Calculated properties

[HSE06 ΔSCF on r2SCAN+rVV10 geometries] bare, unpassivated (110) InAs, C atom (in C2H5Zn; bonded to 2 H, C and Zn) of the adsorbed product of the step ZnEt2 → ZnEt* + Et*, coverage 0.64 per nm² (remark: its lab check passed, but had no case like this; the product may have lower forms): core-level C 1s binding energy (from the vacuum level of the adsorbate-free surface, calibrated to one measured line) = 288.56 eV
[DD-RSH-CAM] ordered Mg0.125Zn0.875Se (space group F-43m), beryllium on the magnesium site, an ordered alloy: only stable charge = 0.00 e
[BEEF-vdW on rev-vdW-DF2 geometries] bare Ni(111), ordered monolayer of the sulfonic acid C8H18O3S (R-SO3H → RSO3* + ½ H2, R = octyl) (remark: this kind of calculation missed its lab check): packing density with the lowest energy per molecule (out of 3.21, 3.85 and 4.81) = 3.21 molecules/nm²
[r2SCAN+rVV10] Ni_4/Si(100)-p(2×2), clean, asymmetric dimers (remark: this method missed its lab check; reactions weren't searched for, so a lower one may exist): energy of a form that breaks surface bonds, relative to the lowest intact form = -0.42 eV
[HSE06 on r2SCAN geometries] amorphous In-Ga-O with In:Ga = 3:1, H atom (neighbours Ga at 1.53 Å (which has 3 O), In at 2.45 Å (5 O); nearest O at 2.28 and 2.48 Å) at an O vacancy holding two H (charge 0; as two H on metals; the missing O was bonded to 2 In and 2 Ga; nearest metals Ga at 1.8 Å, In at 2.3 Å, Ga at 2.5 Å, In at 2.6 Å and Ga at 3.5 Å) (remark: such values missed their lab check, which had only other elements; a learned potential made the glass): quadrupole coupling C_Q of ²H = 0.092 MHz, field-gradient asymmetry η = 0.10
[RPBE on rescaled PBEsol geometries] Co (space group P63/mmc), free-standing (0001) slab, 1.19 nm thick,, 6 atomic layers, with 9.6 F atoms/nm² adsorbed in an ordered layer on the top face, 300 K, current along [11-20] (remark: not checked against measurements): ballistic conductance per width (Fermi level shifted by -0.2 eV) = 13.5 G₀/nm, ballistic conductance per width (Fermi level shifted by -0.1 eV) = 12.6 G₀/nm, ballistic conductance per width (Fermi level shifted by +0.1 eV) = 13.8 G₀/nm, ballistic conductance per width (Fermi level shifted by +0.2 eV) = 15.2 G₀/nm
[r2SCAN+rVV10] ordered Mg0.75Cd0.25Te (space group P-43m), boron on the magnesium site, an ordered alloy (remark: this charge state isn't settled): distance from the B atom to its nearest neighbour, Te (charge +1) = 2.34 Å, displacement of the B atom from the lattice site (charge +1) = 0.03 Å, distance from the B atom to its nearest neighbour, Te (charge 0) = 2.44 Å, displacement of the B atom from the lattice site (charge 0) = 0.02 Å, distance from the B atom to its nearest neighbour, Te (charge -1) = 2.39 Å, displacement of the B atom from the lattice site (charge -1) = 1.62 Å
[r2SCAN+rVV10] Si2H6 adsorbate on a substrate-free WS2 monolayer, coverage 0.72 per nm², intact (remark: some Bader basins are ill defined): net Bader charge on the adsorbate = 0.00 e
[r2SCAN] SiC (space group P63mc), niobium on the silicon sublattice at the Si core of a vacancy-type Frank partial, 4H polytype, Burgers vector 1/4[0001], line along ⟨11-20⟩, fault plane (0001), lowest core structure found, one defect per 12.3 Å of line (remark: this method missed its lab check in Si): binding energy to the dislocation (positive if they attract, Fermi level 0.57 eV above the valence band) = 1.32 eV, binding energy to the dislocation (positive if they attract, Fermi level 1.74 eV above the valence band) = 1.80 eV
[binary-encounter-Bethe (BEB) theory on G0W0 levels//ωB97X-D3(BJ)] gaseous GaMe(NH2), name: amido(methyl)gallium (remark: not checked against measurements): electron-impact ionization rate coefficient (Maxwellian electrons, kT = 2 eV) = 5.4e-16 m³/s, electron-impact ionization rate coefficient (Maxwellian electrons, kT = 3 eV) = 3.2e-15 m³/s, electron-impact ionization rate coefficient (Maxwellian electrons, kT = 5 eV) = 1.7e-14 m³/s, electron-impact ionization rate coefficient (Maxwellian electrons, kT = 10 eV) = 7.4e-14 m³/s
[r2SCAN on HSE06 geometries] InGaZnO4 (space group P2/m), hafnium-lithium pair (Hf_In–Li_Zn), Ga and Zn ordered in rows, charge +1, spin 1/2, on the In site with 6 O at a mean 2.19 Å, about C1 symmetry, nucleus: Li with 5 O at 1.93 to 2.23 Å, part of the defect, 2.14 Å from the atom with the most spin: isotropic ⁷Li hyperfine coupling a = -1.83 MHz, axial ⁷Li hyperfine coupling b (A∥ = a + 2b) = 1.57 MHz, quadrupole coupling eQVzz/h of ⁷Li = -0.11 MHz, net spin on the atom (in its Voronoi cell) = -0.004 electrons
[ωB97X-D3(BJ)] the gas-phase ligand exchange InF3 + BCl3 → InClF2 + BCl2F: In-Cl distance (new bond in the first product) = 2.27 Å, In-Cl Mayer bond order (new bond in the first product) = 1.09, Hirshfeld charge on the In in the first product = 0.87 e, B-F distance (new bond in the second product) = 1.32 Å, B-F Mayer bond order (new bond in the second product) = 1.27, Hirshfeld charge on the B in the second product = 0.25 e
[r2SCAN on r2SCAN+rVV10 geometries] Ru(0001) surface with a 1/4 ML p(2×2) oxygen adlayer in hcp hollow sites, Co atom (in C12H9Co2O6; bonded to 5 C, and to 2 Ru of the surface) of reacted dicobalt hexacarbonyl tert-butylacetylene (split into C12H9Co2O6 (on O and Ru) and H (on Ru)), coverage 0.57 per nm² (remark: other products may be lower): Bader charge of Co (ground state) = 0.58 e, Bader charge of Co (with the core hole, counting its charge) = 0.42 e, adsorbate's gain of Bader electrons with the core hole (which overstates the charge transfer) = 0.95
[r2SCAN ΔSCF on r2SCAN+rVV10 geometries] fluorinated monoclinic HfO2(-111), with 18.3 F per nm², surface Hf atom (bonded to 3 O and 4 F, and to F of the adsorbate; 2.2 Å below the adsorbate-free surface's top heavy atom) beside intact adsorbed SiF4, coverage 0.76 per nm² (remark: its lab check passed, but had no case like this; the surface is metastable, as it has a lower form; its calibration, in a metal, may not carry over; less sure for a transition metal in a compound): core-level Hf 4f7/2 binding energy (from the vacuum level of the adsorbate-free surface, calibrated to one measured line) = 24.91 eV
[LDA on r2SCAN+rVV10 geometries] 6-cation-layer rutile (P42/mnm) TiO2(110) slab in vacuum, 2×1 cell, bare, doped with 2 Sc for Ti and 1 O vacancy per 38 Å² cell, dopants in the second cation layer (remark: not checked against measurements): solution energy (taking up bixbyite Sc2O3 and giving off rutile TiO2) = 0.862 eV per Sc, change on doping in the vacuum-level step (face near the dopants minus far face) = -0.38 eV
[HSE06 band edges on the r2SCAN+rVV10 line-up] ferroelectric t-PbZr0.5Ti0.5O3(001) (P4mm) between (001)-oriented chromium plates with no voltage across them, 16 cation planes thick, ending in (Zr,Ti)O2 below and PbO above, ordered alloy, bcc Cr strained to fit the film, abrupt single-domain model, polarized away from the top interface (remark: this method missed its lab check; sensitive to spin; carriers spilled into the film in r2SCAN+rVV10, so barriers and fields reflect a pinned band edge, not the interface; electrons in the film probably pin an interface's barrier): electron barrier (interface that the polarization points away from) = 0.42 eV, electron barrier (interface that the polarization points toward) = 0.20 eV, hole barrier (interface that the polarization points away from) = 3.11 eV, hole barrier (interface that the polarization points toward) = 3.33 eV
[HSE06] GaN, tin-vacancy pair (Sn_Ga–V_Ga), charge +1, spin 3/2, about Cs symmetry, nucleus: N with 3 Ga at 1.93 to 1.94 Å, with the most spin, mean of 2 alike (remark: the ground state is unsure): net p spin on the atom (in its PAW sphere) = 0.547 electrons
[r2SCAN+rVV10] 5-atom tungsten cluster adsorbed on the α-cristobalite SiO2(101) surface bearing 2.4 trimethylsiloxy and 2.4 OH groups per nm² (remark: a lower structure may have been missed; this method missed its lab check; reactions weren't searched for, so a lower one may exist): energy of a form that breaks surface bonds, relative to the lowest intact form = -4.25 eV
[HSE06] SiO2/Si3N4 interface, Si atom (bonded to 1 O at 1.65 Å, 2 N at 1.72 to 1.73 Å and 1 Si at 2.30 Å; 1.4 Å from the defect's centre; 1.2 Å into the amorphous Si3N4 from the interface) at an O vacancy (charge 0; 0.2 Å into the amorphous SiO2 from the interface) in a stack (remark: one small model of the interface): intrinsic-atomic-orbital (IAO) charge of Si (ground state) = 1.17 e
[HSE06-D3(BJ)//r2SCAN+rVV10] clean α-Al2O3(0001) surface, reaction Al* + 3 HCl(g) + CH3CN(g) → Al vacancy holding 3 H + AlCl3(CH3CN)(g) at a top Al atom (originally bonded to 3 O), 1.37 nm² cell (remark: not checked against measurements): overall reaction energy per atom removed = -2.50 eV
[HSE06-D3(BJ)//r2SCAN+rVV10 with a ωB97M-V cluster correction] otherwise chlorine-terminated Ge(001) 2x1 surface, reaction SiH3CH3(g) → SiH3* + CH3* (dissociative adsorption) at the two atoms of one dimer (bare Ge and bare Ge), 2.56 nm² cell (remark: not checked against measurements): adsorption energy before reaction (negative if bound) = -0.99 eV, reaction energy (from the separated reactants to the product) = -1.87 eV
[optB88-vdW//rev-vdW-DF2] SiHCl2 adsorbed on Si-terminated C54-TiSi2(111) precovered with 1.7 C6H6 per nm², 1.82 nm² cell (remark: the same calculation in rev-vdW-DF2 missed its lab check on clean surfaces; the clean surface's cell may differ in width): change in adsorption energy from the clean surface (positive if weaker) = -0.31 eV
[r2SCAN+rVV10] a shorted capacitor of wurtzite Al0.67Sc0.33N (0001) between Co(0001) electrodes, 8 cation planes thick, ordered alloy with zigzag chains of the rarer cation, hcp Co strained to fit the film, abrupt single-domain model, at the interface that the polarization points away from (remark: not checked against measurements; an electrode reconstructed): areal density of contacts from the film's N to the electrode's Co = 18.1 per nm², shortest length of contacts from the film's N to the electrode's Co = 1.94 Å, mean length of contacts from the film's N to the electrode's Co = 2.15 Å, areal density of contacts from the film's Al to the electrode's Co = 15.7 per nm², shortest length of contacts from the film's Al to the electrode's Co = 2.60 Å, mean length of contacts from the film's Al to the electrode's Co = 2.78 Å
[r2SCAN] an N vacancy with added F near the interface of Si3N4 on the polar faces of GaN, 1.4 Å into the amorphous Si3N4 from interface 2, the N face, (000-1), of GaN against Si3N4 (remark: one site in one model; not checked against measurements): binding energy (positive if bound) relative to a free F atom (charge 0 before and after) = 6.00 eV, binding energy (positive if bound) relative to a free F atom (Fermi level at the VBM of GaN) = 5.89 eV, binding energy (positive if bound) relative to a free F atom (Fermi level at mid-gap of GaN) = 4.71 eV, binding energy (positive if bound) relative to a free F atom (Fermi level at the CBM of GaN) = 5.27 eV